Task: estimate the DD-PBE0 on HSE06 geometries result for Mg$_\text{Al}$-H$_\text{i}$ in theta-aluminum(III) oxide (charge +1, spin 1/2, on the Al site with 6 O at a mean 1.93 Å, about C1 symmetry, nucleus: O with 2 Al at 1.83 to 1.98 Å and 1 Mg at 2.11 Å, with the most spin) (remark: HSE06, which gave the structure, may spread the hole too far).
Answer: isotropic ¹⁷O HFCC -58.7 MHz, A$_{dip}$(¹⁷O) (A∥ = A$_{iso}$ + 2A_dip) -130 MHz, e²qQ/h for ¹⁷O -14.9 MHz and spin density integrated over the atom's Voronoi cell 0.864 electrons

Task: estimate the DD-PBE0 on HSE06 geometries result for Ti$_\text{Hf}$-Zr$_\text{Hf}$ in monoclinic hafnium(IV) oxide (charge -1, spin 1/2, about C1 symmetry, nucleus: O with 1 Ti at 2.03 Å, 1 Zr at 2.03 Å and 1 Hf at 2.09 Å, 2.03 Å from the atom with the most spin).
Answer: isotropic ¹⁷O HFCC 4.35 MHz, A$_{dip}$(¹⁷O) (A∥ = A$_{iso}$ + 2A_dip) -1.75 MHz, e²qQ/h for ¹⁷O -1.10 MHz and spin density integrated over the atom's Voronoi cell 0.014 electrons